First-principles data

With DFT (r2SCAN), we obtain for As4 Ga2 Mg1 Si1 (#121) a B0 of 69 GPa. With DFT (r2SCAN), we obtain for As1 Ba3 Ge1 O5 Sc2 V2 (#107) a B0 of 87 GPa.